With evGW0@r2SCAN, we obtain for ordered Rb₀.₅K₀.₅P₃ [I422, #97] a theoretical minimum direct band gap of 2.318 eV.

With HSEsol+SOC, we obtain for Nb6AgPd3 [Amm2] a theoretical band gap of 0.00 eV.

Calculations on Rh₆PdCu [C2/m, #12] (biaxial ε_∥ = -0.75%, (001) plane) with PET-OMat-S (machine-learned potential) yield a strain-induced change in total energy of 1.856 meV/atom and a mean in-plane normal stress in the tension-positive convention of -2.854 GPa.

With r2SCAN, we obtain for Au₄In [Imma, #74] (at the lattice parameters of Pt₄In) (remark: doubtful) a DOS within ~0.2 eV of E_F of 0.286 states/eV per atom.